We ran WC on tetragonal Ca$_2$LiGa$_3$Al$_4$ (No. 115) and found that its D(E) averaged from about 0.2 eV below to about 0.2 eV above E$_F$ is 0.232 states/eV per atom.

We ran TPSS on Ni3AuIn2 (P6/mmm) (-2.4% biaxial strain in the (0001) plane) and found that its mean atomic volume is 16 Å^3/atom.

We ran DFT-r2SCAN on CoIrAgCu (Pmm2) and found that its compression modulus is 180 GPa.

When monoclinic Co$_2$NiCu$_3$Sn$_2$ (No. 6) (uniaxially strained by +1% along [001]) is calculated with DFT (LDA), the D(E) averaged from about 0.2 eV below to about 0.2 eV above E$_F$ is 0.812 states/eV per atom, the spin polarization near the Fermi level is -36.00 % and the largest on-site spin moment is 0.875 Bohr magnetons.

When rhombohedral Mg$_2$Hg$_2$S$_3$Te (No. 160) is calculated with PET-MAD-S 1.6 (machine-learned potential), the elastic tensor component C$_{44}$ is 12.92 GPa, the VRH Poisson's ratio is 0.356, the longitudinal sound speed in the polycrystalline material is 3.654 km/s, the polycrystalline transverse sound velocity is 1.725 km/s and the elastic-constant Debye temperature T$_D$ is 192.9 K.

We ran DFT-r2SCAN on La4PdPS2 (P2/m) and found that its E$_f$ is -1.8 eV atom⁻¹.

We ran DFT-PBEsol on In2NbSbO8 (P2) and found that its mean bond length between the Sb site and its 6 nearest neighbours is 2.009 angstrom.

We ran MACE-MPA-0 (machine-learned potential) on orthorhombic RuPd$_4$CoSi$_3$ (No. 38) and found that its lowest ω$_{opt}$(Γ) (< 0 if imaginary) is 64.63 1/cm.

We ran SevenNet-0 (machine-learned potential) on tetragonal NiCo$_2$Ga$_3$ (No. 123) (remark: doubtful: it relaxed to a cell whose proportions differ from the given one's by over 8%) and found that its isotropic shear modulus μ (Hill approximation) is 45.36 GPa, its VRH Young's modulus is 125.0 GPa, its elastic tensor component C$_{11}$ is 196.7 GPa, its elastic tensor component C$_{12}$ is 160.1 GPa, its elastic tensor component C$_{13}$ is 154.3 GPa and its elastic tensor component C$_{33}$ is 197.5 GPa.

We ran MGGAC on BaPt2P (I41/amd) (+1.5% biaxial strain in the (110) plane) and found that its D(E) averaged from about 0.2 eV below to about 0.2 eV above E$_F$ is 0.259 states/eV per atom.

When hexagonal Mg$_4$Pd$_2$GaAl (No. 187) is calculated with PET-OMat-S (machine-learned potential), the lowest ω$_{opt}$(Γ) (< 0 if imaginary) is 79.07 1/cm.

When 2H-barium nickelate (No. 194) is calculated with M06-SX, the calculated E$_g$ (direct) is 3.807 eV.

When trigonal Ta$_2$TiSi$_3$C$_6$ (No. 156) is calculated with DFT (LDA) (remark: doubtful: the average over energy may be far from the value at the Fermi level itself, and can even change the other way), the D(E) averaged from about 0.4 eV below to about 0.4 eV above E$_F$ is 0.317 states/eV per atom.

When rhombohedral Ba$_2$AuS$_2$Br (No. 166) is calculated with BEEF-vdW, the mean atomic volume is 40 Å^3/atom.

When tetragonal Ni$_5$Pt$_3$ (No. 119) is calculated with MACE-MPA-0 (machine-learned potential), the E$_f$ is -0.1 eV atom⁻¹.

We ran DFT-HSE06 on tetragonal Sr$_2$PtAuGa$_{12}$ (No. 139) (+2% isotropic strain within the (100) plane) and found that its mean atomic volume is 20 Å^3/atom.

When triclinic Pb$_4$H$_6$Cl$_{10}$Si$_4$ (No. 2) is calculated with rVV10, the calculated energy band gap is 1.9 eV.

We ran PET-OMAD-S (machine-learned potential) on orthorhombic Ca$_4$AgSnN$_2$ (No. 38) (uniaxially strained by -1.2% along [001]) and found that its strain energy is 0.582 meV atom⁻¹ and its uniaxial tensile stress (negative in compression) is -0.771 GPa.

We ran revTPSS on rhombohedral Ba$_2$TlNbO$_6$ (No. 148) (remark: doubtful: it includes the strain energy of another functional's geometry) and found that its relative energy vs. the I4/m polymorph is 0.25 meV atom⁻¹.

When hexagonal MgYCu$_2$ (No. 194) is calculated with DFT-r2SCAN, the mean atomic volume is 19 Å^3/atom.

When trigonal CdZn$_2$O$_3$ (No. 156) (+2.25% isotropic strain within the (10$\bar{1}$0) plane) is calculated with DFT-r2SCAN, the unit cell dimension c is 17.09 angstrom, the D$_{calc}$ is 5.979 g/cc, the average distance from each atom to its closest neighbor is 2.026 angstrom, the d$_{min}$(Cd–first shell) is 2.171 angstrom, the maximum first-shell bond length around cadmium is 2.226 angstrom and the (10$\bar{1}$0) out-of-plane strain is -2.771 %.

We ran DFT-r2SCAN on trigonal W$_4$IrRhAl$_6$ (No. 164) and found that its calculated energy band gap is 0.0 eV.

When tetragonal NbV$_5$C$_4$ (No. 83) is calculated with DFT-PBEsol, the D(E) averaged from about 0.2 eV below to about 0.2 eV above E$_F$ is 0.530 states/eV per atom.

We ran DFT-r2SCAN on cubic TiPdNiGa (No. 216) and found that its E$_f$ is -0.6 eV atom⁻¹.